| compound | space group | system | theory | remark | result | observed |
|---|---|---|---|---|---|---|
| SnOS(001) slab | P2_13, cubic | 11.5 Å film | HSEsol | - | VBM depth below vacuum 7.01 eV | - |
| AsPS3 | P2_1/c, monoclinic | 2D sheet, 4 layers | PBE+D3(BJ) | - | energy of cleavage 0.37 J m⁻² | - |
| hcp copper(0001) slab | P6_3/mmc, hexagonal | 4.1 Å film | EAM (force field) | - | surface formation energy 1.22 J m⁻² | Cu (Fm-3m): mean surface energy 1.67 J/m² (solid-vapour, used for boundary data at 1065 C) |
| PtCuAsS2 | Cmc21 | Sb substituting for Pt, 1 in 6 | MACE-MPA-0 (machine-learned potential) | - | substitutional energy 1.77 eV | - |
| BiSbBr6 | C2, monoclinic | - | r2SCAN+D3(BJ) | - | theoretical min. direct gap 2.564 eV | - |
| TlIn2I3 | - | 2D sheet | HSE06 | - | VBM depth below vacuum 5.29 eV | - |
| GaAlO3(11-20) slab | R3c, rhombohedral | 9.9 Å film | PBE | - | average nearest-neighbor distance 1.869 Å; geometric slab thickness excluding atomic radii 9.439 Å; separation of the closest pair of atoms 1.768 Å | - |
| GeSiCSn(11-20) slab | R3m, rhombohedral | 5.6 Å film | PBEsol | - | workfunction 4.84 eV | - |
| Hf2Ni2Sn | P4/mbm, tetragonal | - | PBE | - | atomic volume 17.0 A^3/atom | - |
| In4Te3S | - | 2D sheet | PBEsol | doubtful | E_vac − E_CBM 3.80 eV | - |
| MoSeTe | Pm | sheet, 2 layers | PET-OMAD-S+D3(BJ) (machine-learned potential) | - | energy of cleavage 0.90 J m⁻² | - |
| Ga2AlInO6 | Cm, monoclinic | - | r2SCAN | doubtful | orientationally averaged effective hole mass (harmonic average) 4.668 m_e | - |
| Ba2TiSnO6 | Fm-3m, cubic | - | optB86b-vdW | - | VRH shear modulus G 102.3 GPa; Hill Young's modulus EH 253.0 GPa; Voigt-Reuss-Hill Poisson ratio ν_VRH 0.237; polycrystalline longitudinal elastic wave velocity vl 6.694 km/s; isotropic aggregate VS 3.931 km/s; ΘD (elastic) 545.2 K | - |
| Ti2InC MAX phase | - | neutral carbon monovacancy, 32-atom cell | PBE | - | mean density of states in a window of roughly ±0.4 eV centred on EF 0.469 states/eV per atom | - |
| LuReNiAl(110) slab | F-43m, cubic | 4.4 Å film | PBE | - | mean density of states in a window of roughly ±0.2 eV centred on EF 0.933 states/eV per atom | - |
| LaY2AlO6 | R3, rhombohedral | nitrogen replacing oxygen (next to 1 Al, 1 La and 2 Y), 8.33% N | r2SCAN | - | theoretical largest energy gap near the Fermi level 2.520 eV; theoretical energy gap between occupied and unoccupied states 1.429 eV | - |